Relaxed structures from a DFT study of C on Si's site at the C core of the Frank partial of vacancy type in SiC (P63mc)

They can include metastable forms and reference structures, such as a clean host or a free molecule. Learned potentials proposed many of the starting structures, and made any amorphous part.

The defect in the dipole's cell (C361Si359), relaxed in r2SCAN:
720
Lattice="15.9459 -19.0004 0.0069 16.0182 19.0004 0.1043 0 0 12.3107" pbc="T T T"
C 17.714 -11.633 0.033
C 15.938 -9.073 0.035
C 14.202 -6.492 0.039
C 10.733 -3.732 0.034
Si 5.414 2.844 0.043
Si 21.265 -10.885 0.059
C 21.255 -8.996 0.061
Si 19.476 -8.433 0.055
Si 24.8 -8.042 0.07
C 19.485 -6.546 0.071
Si 15.987 -5.931 0.061
Si 21.239 -5.865 0.077
C 16.038 -4.061 0.092
C 21.256 -3.998 0.094
Si 17.8 -3.437 0.103
Si 12.565 -3.349 0.078
C 17.878 -1.564 0.14
Si 16.138 -0.937 0.143
Si 21.359 -0.912 0.148
C 8.965 2.85 0.118
C 14.286 3.407 0.145
C 19.486 3.423 0.149
Si 10.721 3.739 0.138
Si 21.242 3.992 0.144
Si 16.025 4.056 0.141
C 5.39 4.843 0.053
C 10.68 5.597 0.112
Si 7.114 5.733 0.084
C 16.005 5.931 0.118
C 21.27 5.853 0.106
Si 12.452 6.371 0.114
Si 17.766 6.575 0.113
C 7.126 7.646 0.075
C 12.466 8.25 0.096
C 17.767 8.468 0.092
Si 10.657 8.677 0.089
Si 15.991 9.083 0.092
C 10.664 10.56 0.07
C 12.717 -1.523 0.155
Si 11.013 -0.889 0.182
C 11.051 0.906 0.214
C 16.122 0.929 0.173
Si 14.386 1.546 0.176
Si 19.534 1.553 0.212
C 21.271 0.917 0.298
Si 9.238 1.017 0.283
Si 7.99 -5.255 1.443
C 8.03 -3.382 1.351
C 25.256 0.462 1.352
C 16.772 -16.744 1.505
C 13.227 -14.036 1.516
Si 15.025 -13.485 1.533
C 9.728 -11.101 1.52
Si 13.284 -10.824 1.542
C 7.946 -8.392 1.497
Si 11.517 -8.155 1.534
C 11.53 -6.276 1.543
C 6.174 -5.673 1.483
C 2.664 -2.858 1.472
Si 4.522 -2.243 1.469
Si 24.229 -1.103 1.543
Si 0.784 0.333 1.466
Si 27.182 0.532 1.492
Si 2.649 2.892 1.521
C 18.608 -14.189 1.551
Si 20.396 -13.507 1.573
C 15.04 -11.568 1.555
C 20.397 -11.581 1.588
Si 18.604 -10.991 1.576
C 18.599 -9.093 1.588
C 13.269 -8.933 1.554
C 23.925 -8.749 1.608
Si 16.831 -8.455 1.58
Si 22.12 -8.305 1.603
C 16.848 -6.567 1.599
C 22.121 -6.437 1.613
Si 18.614 -5.936 1.612
Si 13.347 -5.838 1.579
Si 23.868 -5.71 1.605
C 18.651 -4.063 1.637
C 13.409 -3.99 1.617
C 23.847 -3.89 1.601
Si 15.19 -3.421 1.635
Si 20.4 -3.403 1.64
Si 9.829 -3.037 1.562
Si 25.5 -2.976 1.597
C 29.113 -2.931 1.578
C 30.889 -0.301 1.562
C 4.624 -0.249 1.592
C 6.291 2.201 1.641
C 27.359 2.522 1.576
Si 29.18 3.028 1.595
Si 23.871 3.801 1.581
C 8.015 5.194 1.632
C 23.927 5.647 1.592
Si 25.749 6.003 1.608
Si 9.767 6.085 1.646
Si 20.411 6.512 1.643
C 9.794 7.973 1.63
Si 7.98 8.372 1.612
C 15.121 8.424 1.634
C 20.416 8.395 1.623
Si 23.992 8.722 1.609
Si 13.327 8.941 1.631
Si 18.655 9.085 1.627
C 13.32 10.842 1.611
C 18.647 10.986 1.611
Si 11.512 11.298 1.606
Si 22.204 11.418 1.604
Si 16.866 11.645 1.609
C 11.499 13.214 1.595
C 16.857 13.573 1.594
Si 13.221 14.09 1.589
Si 18.662 14.202 1.59
Si 14.976 16.76 1.571
C 15.285 -1.556 1.68
C 20.492 -1.542 1.68
C 9.945 -1.193 1.719
Si 13.557 -0.922 1.694
Si 18.733 -0.936 1.685
C 13.558 0.922 1.72
C 18.692 0.929 1.74
Si 11.813 1.496 1.749
Si 16.954 1.562 1.714
Si 8.01 3.263 1.662
C 11.664 3.312 1.685
C 16.889 3.439 1.683
C 22.086 3.361 1.688
Si 13.399 3.985 1.679
Si 18.635 4.058 1.683
C 13.364 5.837 1.656
C 18.636 5.934 1.655
Si 15.12 6.536 1.653
C 8.725 -0.08 1.813
C 7.307 -0.576 1.869
Si 22.163 1.516 1.876
C 6.133 0.407 2.107
Si 7.195 -2.498 2.771
Si 24.474 1.276 2.837
C 14.031 -16.689 3.028
Si 15.861 -16.091 3.046
Si 8.851 -7.858 3.036
C 8.844 -5.967 3.005
Si 5.329 -4.933 3.017
C 5.368 -2.975 2.989
C 1.676 -0.311 3.008
Si 3.487 0.337 3.025
C 15.905 -14.167 3.072
Si 17.703 -13.545 3.091
Si 12.377 -13.297 3.057
C 17.714 -11.629 3.111
C 12.382 -11.385 3.077
Si 15.939 -10.966 3.099
Si 21.261 -10.88 3.135
Si 10.635 -10.572 3.062
C 15.937 -9.072 3.112
C 21.253 -8.993 3.138
C 10.603 -8.684 3.067
Si 14.18 -8.368 3.1
Si 19.474 -8.431 3.133
Si 24.799 -8.042 3.147
C 14.202 -6.491 3.118
C 19.484 -6.544 3.149
C 24.802 -6.17 3.143
Si 15.987 -5.93 3.139
Si 10.669 -5.58 3.076
Si 26.524 -5.268 3.14
C 10.72 -3.715 3.109
Si 22.994 -3.316 3.139
C 26.495 -3.338 3.134
Si 28.159 -2.333 3.111
C 23.157 -1.419 3.113
C 28.055 -0.269 3.055
Si 29.953 0.359 3.096
C 3.543 2.27 3.071
Si 5.347 2.978 3.095
C 24.692 3.094 3.099
Si 26.538 3.325 3.123
C 5.358 4.911 3.113
C 26.596 5.247 3.145
Si 23.07 6.33 3.142
C 7.124 7.655 3.15
C 23.074 8.204 3.147
C 10.663 10.56 3.147
C 21.306 10.851 3.147
C 15.977 10.987 3.15
Si 14.176 11.554 3.147
Si 19.544 11.598 3.146
C 14.151 13.496 3.13
C 19.541 13.523 3.131
Si 15.934 14.195 3.128
C 15.905 16.123 3.113
Si 17.728 16.765 3.11
Si 21.239 -5.864 3.154
C 16.037 -4.06 3.17
C 21.257 -3.998 3.171
Si 17.799 -3.437 3.18
Si 12.555 -3.344 3.154
C 17.876 -1.564 3.218
C 12.684 -1.516 3.225
Si 16.135 -0.936 3.221
Si 21.36 -0.912 3.225
C 8.968 2.85 3.206
C 14.285 3.407 3.221
C 19.487 3.424 3.227
Si 10.717 3.736 3.217
Si 21.243 3.992 3.222
Si 16.025 4.056 3.218
C 10.679 5.596 3.19
Si 7.107 5.749 3.155
C 16.005 5.93 3.195
C 21.271 5.853 3.184
Si 12.45 6.37 3.191
Si 17.766 6.575 3.19
C 12.465 8.25 3.173
C 17.767 8.468 3.169
Si 10.657 8.678 3.165
Si 21.32 8.96 3.158
Si 15.99 9.082 3.168
Si 10.966 -0.889 3.253
C 10.999 0.901 3.292
C 16.117 0.93 3.25
Si 14.378 1.547 3.253
Si 19.536 1.553 3.289
C 21.272 0.917 3.375
Si 9.172 0.995 3.362
Si 6.074 0.43 4.27
C 8.006 -3.312 4.417
C 25.256 0.462 4.43
Si 7.979 -5.222 4.512
C 2.624 -2.891 4.543
Si 4.446 -2.278 4.526
C 4.362 -0.328 4.546
C 16.758 -16.743 4.589
C 18.601 -14.181 4.635
C 13.227 -14.037 4.595
Si 15.025 -13.485 4.613
C 15.039 -11.567 4.633
C 9.728 -11.1 4.598
Si 13.283 -10.823 4.62
C 13.267 -8.932 4.631
C 7.945 -8.39 4.575
Si 11.516 -8.151 4.611
C 11.527 -6.269 4.618
C 6.173 -5.667 4.559
Si 9.821 -3.021 4.645
Si 24.229 -1.103 4.621
C 30.874 -0.303 4.645
Si 0.756 0.333 4.554
Si 27.181 0.532 4.57
C 6.275 2.373 4.621
Si 2.63 2.901 4.605
Si 20.386 -13.491 4.66
C 20.394 -11.571 4.671
Si 18.601 -10.986 4.657
C 18.598 -9.09 4.667
C 23.925 -8.747 4.686
Si 16.83 -8.454 4.658
Si 22.119 -8.304 4.682
C 16.849 -6.566 4.676
C 22.12 -6.436 4.691
Si 18.614 -5.935 4.69
Si 13.345 -5.835 4.655
Si 23.868 -5.71 4.683
C 18.652 -4.063 4.714
C 13.405 -3.986 4.692
C 23.847 -3.89 4.679
Si 15.187 -3.419 4.711
Si 20.401 -3.403 4.718
Si 25.5 -2.976 4.675
C 29.109 -2.933 4.656
C 27.359 2.521 4.654
Si 29.179 3.028 4.674
Si 8.009 3.311 4.717
Si 23.872 3.801 4.659
C 8.016 5.219 4.705
C 23.928 5.647 4.67
C 13.364 5.836 4.733
C 18.636 5.934 4.732
Si 25.749 6.003 4.686
Si 9.768 6.094 4.722
Si 15.119 6.536 4.73
Si 20.41 6.512 4.721
C 9.794 7.978 4.707
Si 7.98 8.374 4.69
C 15.121 8.423 4.711
C 20.415 8.395 4.7
Si 23.991 8.723 4.687
Si 13.327 8.94 4.708
Si 18.654 9.083 4.704
C 13.32 10.841 4.689
C 18.644 10.984 4.687
Si 11.511 11.297 4.684
Si 22.206 11.421 4.682
Si 16.86 11.639 4.686
C 11.498 13.213 4.673
C 16.845 13.561 4.67
Si 13.219 14.088 4.666
Si 18.642 14.184 4.666
Si 14.969 16.757 4.65
C 15.275 -1.554 4.753
C 20.493 -1.542 4.757
C 9.946 -1.188 4.824
Si 13.543 -0.921 4.765
Si 18.734 -0.936 4.761
C 13.544 0.922 4.791
C 18.692 0.929 4.816
Si 11.795 1.491 4.822
Si 16.953 1.563 4.789
C 11.665 3.309 4.76
C 16.889 3.44 4.759
C 22.087 3.361 4.766
Si 13.398 3.983 4.756
Si 18.635 4.058 4.76
C 8.732 -0.075 4.98
Si 22.163 1.516 4.954
C 7.253 -0.54 5.405
Si 7.172 -2.484 5.89
Si 24.474 1.276 5.916
C 14.029 -16.69 6.109
Si 15.857 -16.092 6.13
Si 12.377 -13.297 6.136
Si 10.634 -10.57 6.139
C 10.601 -8.68 6.143
Si 8.848 -7.85 6.111
C 8.838 -5.95 6.077
Si 5.319 -4.934 6.091
C 5.345 -2.981 6.053
C 1.673 -0.316 6.092
C 28.053 -0.27 6.136
Si 3.493 0.323 6.088
C 3.551 2.258 6.137
C 15.904 -14.167 6.153
Si 17.701 -13.544 6.174
C 17.713 -11.628 6.191
C 12.381 -11.384 6.155
Si 15.939 -10.965 6.178
Si 21.26 -10.878 6.217
C 15.937 -9.072 6.19
C 21.253 -8.992 6.218
Si 14.18 -8.367 6.176
Si 19.474 -8.43 6.211
Si 24.799 -8.041 6.225
C 14.202 -6.49 6.193
C 19.484 -6.544 6.227
C 24.802 -6.17 6.221
Si 15.987 -5.93 6.215
Si 21.239 -5.864 6.232
Si 10.667 -5.576 6.153
Si 26.524 -5.269 6.218
C 16.038 -4.06 6.244
C 21.257 -3.998 6.249
C 10.717 -3.712 6.187
Si 12.555 -3.342 6.231
Si 22.994 -3.316 6.217
C 26.495 -3.339 6.213
Si 28.158 -2.334 6.19
C 23.157 -1.419 6.191
Si 29.948 0.357 6.181
Si 5.361 2.959 6.162
C 24.692 3.094 6.178
Si 26.538 3.325 6.202
C 5.36 4.903 6.194
C 26.596 5.247 6.223
Si 7.107 5.752 6.235
Si 23.069 6.33 6.219
C 7.123 7.657 6.229
C 23.073 8.204 6.223
C 17.767 8.467 6.247
Si 10.658 8.679 6.243
Si 21.32 8.961 6.235
Si 15.99 9.08 6.246
C 10.663 10.561 6.225
C 21.305 10.852 6.223
C 15.975 10.984 6.229
Si 14.175 11.553 6.225
Si 19.541 11.595 6.223
C 14.149 13.494 6.208
C 19.534 13.517 6.206
Si 15.93 14.19 6.207
C 15.899 16.119 6.192
Si 17.72 16.757 6.19
Si 17.8 -3.437 6.256
C 17.876 -1.563 6.292
C 12.691 -1.515 6.307
Si 10.977 -0.882 6.342
Si 16.135 -0.936 6.293
Si 21.36 -0.912 6.303
C 16.117 0.93 6.323
Si 14.377 1.547 6.324
C 8.964 2.855 6.268
C 14.285 3.407 6.297
C 19.487 3.424 6.304
Si 10.719 3.737 6.289
Si 21.243 3.992 6.299
Si 16.025 4.056 6.294
C 10.68 5.597 6.265
C 16.005 5.93 6.272
C 21.27 5.853 6.262
Si 12.451 6.371 6.268
Si 17.766 6.574 6.268
C 12.466 8.25 6.251
C 11.017 0.907 6.388
Si 19.535 1.553 6.366
C 21.272 0.917 6.452
Si 9.194 1.005 6.458
Si 6.28 0.277 7.379
C 8.001 -3.307 7.508
C 25.256 0.462 7.51
C 7.945 -8.389 7.649
C 6.17 -5.666 7.634
Si 7.976 -5.218 7.593
C 2.63 -2.894 7.621
Si 4.459 -2.294 7.599
C 4.454 -0.341 7.571
Si 0.769 0.329 7.636
C 16.767 -16.747 7.668
C 18.606 -14.19 7.713
C 13.227 -14.037 7.673
Si 15.025 -13.485 7.692
Si 20.393 -13.503 7.741
C 15.039 -11.568 7.712
C 9.727 -11.1 7.675
Si 18.604 -10.989 7.736
Si 13.284 -10.823 7.698
C 18.599 -9.092 7.745
C 13.268 -8.932 7.708
Si 16.831 -8.455 7.735
Si 11.517 -8.152 7.687
C 11.529 -6.273 7.692
Si 13.347 -5.837 7.731
Si 9.823 -3.023 7.726
C 29.11 -2.933 7.735
Si 24.229 -1.103 7.699
C 30.881 -0.304 7.728
Si 27.182 0.532 7.651
C 6.321 2.309 7.669
C 27.359 2.521 7.734
Si 2.644 2.89 7.679
Si 23.871 3.801 7.736
C 23.927 5.647 7.747
C 16.845 13.56 7.748
Si 13.22 14.088 7.745
Si 18.643 14.181 7.744
Si 14.971 16.757 7.732
C 20.396 -11.578 7.753
C 23.925 -8.748 7.764
Si 22.119 -8.305 7.761
C 16.848 -6.566 7.753
C 22.12 -6.436 7.769
Si 18.614 -5.935 7.767
Si 23.868 -5.71 7.761
C 18.651 -4.063 7.791
C 13.41 -3.988 7.765
C 23.847 -3.89 7.757
Si 15.191 -3.42 7.786
Si 20.4 -3.403 7.795
Si 25.5 -2.976 7.754
C 15.287 -1.556 7.828
C 20.492 -1.542 7.834
Si 13.561 -0.921 7.84
Si 18.733 -0.936 7.837
Si 29.18 3.028 7.755
Si 8.023 3.303 7.788
C 11.668 3.313 7.836
C 16.889 3.439 7.837
C 22.086 3.361 7.843
Si 13.401 3.986 7.832
Si 18.635 4.058 7.838
C 8.021 5.214 7.781
C 13.365 5.837 7.81
C 18.635 5.934 7.81
Si 25.749 6.003 7.763
Si 9.771 6.093 7.798
Si 15.12 6.536 7.808
Si 20.41 6.512 7.798
C 9.795 7.977 7.784
Si 7.98 8.374 7.769
C 15.121 8.423 7.789
C 20.415 8.395 7.778
Si 23.991 8.723 7.762
Si 13.328 8.94 7.786
Si 18.654 9.083 7.782
C 13.32 10.841 7.767
C 18.644 10.983 7.766
Si 11.511 11.297 7.762
Si 22.205 11.422 7.758
Si 16.86 11.638 7.764
C 11.498 13.213 7.751
C 9.963 -1.193 7.914
C 13.562 0.922 7.87
C 18.691 0.929 7.892
Si 11.82 1.498 7.902
Si 16.953 1.562 7.864
Si 22.162 1.516 8.031
C 8.758 -0.1 8.118
C 7.303 -0.578 8.645
Si 7.198 -2.511 9.027
Si 24.474 1.276 8.993
C 8.844 -5.964 9.149
C 5.358 -2.99 9.138
C 14.035 -16.689 9.188
Si 15.866 -16.094 9.209
C 15.908 -14.169 9.231
Si 12.376 -13.297 9.213
C 12.381 -11.385 9.232
Si 10.635 -10.572 9.217
C 10.603 -8.683 9.22
Si 8.851 -7.856 9.185
Si 10.672 -5.586 9.227
Si 5.323 -4.938 9.172
C 1.721 -0.318 9.164
C 28.059 -0.269 9.216
Si 3.564 0.316 9.156
C 3.578 2.245 9.21
Si 5.392 2.913 9.232
Si 17.707 -13.551 9.252
C 17.715 -11.633 9.269
Si 15.941 -10.967 9.256
Si 21.263 -10.885 9.296
C 15.938 -9.073 9.268
C 21.254 -8.996 9.296
Si 14.181 -8.368 9.254
Si 19.475 -8.433 9.289
Si 24.8 -8.042 9.303
C 14.203 -6.491 9.27
C 19.484 -6.545 9.304
C 24.803 -6.17 9.299
Si 15.987 -5.931 9.293
Si 21.239 -5.864 9.31
Si 26.524 -5.268 9.297
C 16.038 -4.06 9.323
C 21.256 -3.998 9.327
C 10.732 -3.727 9.257
Si 17.8 -3.437 9.335
Si 12.565 -3.347 9.306
Si 22.994 -3.316 9.295
C 26.496 -3.338 9.291
Si 28.161 -2.332 9.27
C 23.156 -1.419 9.269
Si 29.96 0.358 9.262
C 8.977 2.852 9.349
C 24.691 3.094 9.255
Si 26.537 3.325 9.279
C 5.377 4.872 9.268
C 26.596 5.247 9.3
C 10.682 5.598 9.343
Si 7.113 5.744 9.312
C 21.27 5.853 9.339
Si 23.069 6.331 9.296
Si 12.453 6.372 9.346
Si 17.766 6.575 9.346
C 7.126 7.652 9.307
C 23.074 8.204 9.3
C 12.467 8.251 9.329
C 17.767 8.468 9.325
Si 10.658 8.679 9.321
Si 21.32 8.961 9.312
Si 15.991 9.081 9.325
C 10.664 10.561 9.304
C 21.306 10.852 9.3
C 15.976 10.985 9.307
Si 14.176 11.554 9.303
Si 19.542 11.595 9.302
C 14.151 13.496 9.287
C 19.536 13.516 9.285
Si 15.934 14.193 9.285
C 15.909 16.122 9.271
Si 17.736 16.756 9.27
C 17.878 -1.564 9.371
C 12.721 -1.522 9.379
Si 11.019 -0.887 9.412
Si 16.138 -0.936 9.372
Si 21.359 -0.912 9.38
C 16.123 0.929 9.402
Si 14.387 1.547 9.403
Si 19.534 1.553 9.444
C 14.286 3.407 9.376
C 19.486 3.423 9.382
Si 10.727 3.74 9.368
Si 21.242 3.992 9.377
Si 16.025 4.057 9.373
C 16.005 5.931 9.351
C 11.054 0.906 9.465
C 21.271 0.917 9.53
Si 9.245 1.012 9.547
Si 6.35 0.258 10.537
C 8.035 -3.367 10.595
C 25.256 0.462 10.586
C 16.784 -16.748 10.745
C 13.227 -14.036 10.75
C 7.947 -8.391 10.727
C 6.175 -5.67 10.714
Si 7.991 -5.245 10.672
C 2.646 -2.888 10.702
Si 4.485 -2.294 10.687
C 4.518 -0.343 10.671
Si 0.816 0.331 10.717
Si 27.182 0.532 10.727
C 18.615 -14.199 10.79
Si 15.025 -13.485 10.768
Si 20.409 -13.533 10.822
C 15.039 -11.568 10.788
C 20.403 -11.597 10.83
C 9.728 -11.1 10.752
Si 18.609 -10.997 10.813
Si 13.284 -10.824 10.775
C 18.602 -9.097 10.822
C 13.269 -8.934 10.786
C 23.926 -8.75 10.842
Si 16.833 -8.457 10.813
Si 22.12 -8.305 10.837
Si 11.518 -8.154 10.765
C 16.849 -6.568 10.831
C 22.121 -6.437 10.846
C 11.53 -6.276 10.771
Si 18.614 -5.936 10.845
Si 13.347 -5.838 10.81
Si 23.868 -5.71 10.838
C 13.411 -3.99 10.846
C 23.847 -3.89 10.835
Si 9.849 -3.052 10.798
Si 25.5 -2.975 10.831
C 29.116 -2.93 10.813
Si 24.229 -1.103 10.776
C 30.907 -0.301 10.807
C 6.348 2.281 10.769
C 27.359 2.522 10.81
Si 2.664 2.88 10.757
Si 29.18 3.028 10.83
Si 23.871 3.801 10.814
C 23.927 5.647 10.825
Si 25.748 6.003 10.841
Si 7.981 8.37 10.848
Si 23.992 8.722 10.84
C 13.321 10.842 10.846
C 18.646 10.985 10.845
Si 11.512 11.298 10.84
Si 22.205 11.42 10.837
Si 16.862 11.641 10.843
C 11.5 13.214 10.829
C 16.85 13.564 10.827
Si 13.223 14.091 10.823
Si 18.651 14.187 10.823
Si 14.982 16.76 10.81
C 18.651 -4.063 10.869
Si 15.192 -3.421 10.866
Si 20.4 -3.403 10.873
C 15.29 -1.557 10.91
C 20.492 -1.543 10.913
Si 13.565 -0.923 10.923
Si 18.733 -0.936 10.917
C 13.575 0.921 10.95
Si 16.954 1.562 10.945
Si 8.027 3.302 10.87
C 11.67 3.315 10.917
C 16.889 3.439 10.916
C 22.086 3.361 10.921
Si 13.403 3.987 10.912
Si 18.635 4.058 10.916
C 8.023 5.211 10.86
C 13.366 5.838 10.889
C 18.636 5.934 10.888
Si 9.771 6.092 10.877
Si 15.121 6.537 10.886
Si 20.41 6.512 10.876
C 9.796 7.976 10.862
C 15.122 8.424 10.868
C 20.416 8.395 10.855
Si 13.328 8.941 10.864
Si 18.655 9.084 10.86
C 10.035 -1.226 10.967
C 18.691 0.929 10.972
Si 11.839 1.5 10.981
Si 22.162 1.516 11.109
C 8.827 -0.203 11.155
C 7.496 -0.739 11.55
Si 7.238 -2.522 12.092
Si 24.474 1.276 12.07
C 8.848 -5.975 12.234
C 5.382 -2.969 12.224
C 14.035 -16.688 12.261
Si 15.866 -16.092 12.28
C 15.907 -14.168 12.304
Si 17.706 -13.551 12.324
Si 12.376 -13.297 12.29
C 12.382 -11.386 12.31
Si 15.94 -10.967 12.332
Si 10.636 -10.573 12.295
C 10.605 -8.686 12.299
Si 14.181 -8.368 12.332
Si 8.853 -7.862 12.266
Si 10.673 -5.59 12.31
Si 5.333 -4.926 12.252
Si 28.161 -2.331 12.345
C 23.156 -1.419 12.346
C 1.772 -0.311 12.263
C 28.058 -0.268 12.288
Si 3.665 0.336 12.283
Si 29.96 0.359 12.331
C 3.59 2.248 12.296
C 24.691 3.094 12.333
C 15.919 16.129 12.35
C 24.803 -6.17 12.376
Si 26.524 -5.268 12.374
Si 22.994 -3.316 12.372
C 26.496 -3.337 12.367
Si 26.537 3.326 12.356
C 26.596 5.247 12.378
Si 23.069 6.331 12.374
C 23.074 8.204 12.378
Si 21.32 8.96 12.39
C 21.307 10.851 12.379
C 15.978 10.988 12.386
Si 14.178 11.556 12.381
Si 19.546 11.6 12.38
C 14.155 13.499 12.365
C 19.544 13.525 12.364
Si 15.94 14.199 12.363
Si 17.755 16.768 12.35
